Calculated properties

| Compound | System | Theory | Remark | E<sub>t</sub> − E<sub>v</sub> (+3/+2), a-In<sub>2</sub>O<sub>3</sub> [eV] | E<sub>t</sub> − E<sub>v</sub> (+2/+1), a-In<sub>2</sub>O<sub>3</sub> [eV] |
|---|---|---|---|---|---|
| O vacancy plus added NH near the interface between amorphous HfO<sub>2</sub> and the amorphous In<sub>2</sub>O<sub>3</sub> beneath it | in the amorphous HfO<sub>2</sub>, 5.4 Å away from interface 1 | r2SCAN | one site in one model; a metastable level in HSE06; the passivant doesn't stay bonded at the defect; a nearby site is lower; a lower state of another sort isn't counted; includes a wider rearrangement of the stack; the same calculation in HSE06 missed its lab check | 0.56 | 0.96 |